Within r2SCAN, with independent particles, Bi2PoO2 (I4/mmm, No. 139) is found to have a thin-film extinction coefficient (k) at λ = 365 nm of 2.41 and a n (film, λ = 365 nm) of 3.25.
Within r2SCAN, with independent particles, Ba2O (P4/nmm, No. 129) is found to have a thin-film extinction coefficient (k) at λ = 365 nm of 0.64 and a n (film, λ = 365 nm) of 0.94.
Li2CdSi (P63/mmc, No. 194) was studied in r2SCAN+rVV10, with independent particles, where its thin-film extinction coefficient (k) at λ = 365 nm equals 3.09 and its n (film, λ = 365 nm) equals 3.12.
Within r2SCAN with the gap of HSE06, with independent particles, Sc3ZrRh4SbTe3 (P-42m, No. 111) is found to have a thin-film extinction coefficient (k) at λ = 365 nm of 2.37 and a n (film, λ = 365 nm) of 3.72.
NaLi3Ag2Sb2 (P-4m2, No. 115) was studied in r2SCAN+rVV10 with the gap of HSE06, with independent particles, where its thin-film extinction coefficient (k) at λ = 365 nm equals 2.20 and its n (film, λ = 365 nm) equals 4.00.
Within r2SCAN with the gap of HSE06, with independent particles, Hf2FeNiAs2 (I-42d) is found to have a thin-film extinction coefficient (k) at λ = 365 nm of 2.48 and a n (film, λ = 365 nm) of 4.05.
UB12 (Fm-3m) was studied in r2SCAN, with independent particles, where its thin-film extinction coefficient (k) at λ = 365 nm equals 2.79 and its n (film, λ = 365 nm) equals 2.59.
Within r2SCAN, with independent particles, PrW2Si2C (P4/mmm, No. 123) is found to have a thin-film extinction coefficient (k) at λ = 365 nm of 2.65 and a n (film, λ = 365 nm) of 3.20.
Within r2SCAN, with independent particles, Re3OsCu (P-3m1, No. 164) is found to have a thin-film extinction coefficient (k) at λ = 365 nm of 3.49 and a n (film, λ = 365 nm) of 3.43.
Within r2SCAN, with independent particles, Ru2OsGa3Al3 (P4/nmm, No. 129) is found to have a thin-film extinction coefficient (k) at λ = 365 nm of 2.43 and a n (film, λ = 365 nm) of 4.07.
Sr3AuSi5 (P-62m, No. 189) was studied in r2SCAN, with independent particles, where its thin-film extinction coefficient (k) at λ = 365 nm equals 2.55 and its n (film, λ = 365 nm) equals 2.37.
Within r2SCAN, with independent particles, L12 HfPt3 is found to have a thin-film extinction coefficient (k) at λ = 365 nm of 3.66 and a n (film, λ = 365 nm) of 3.32.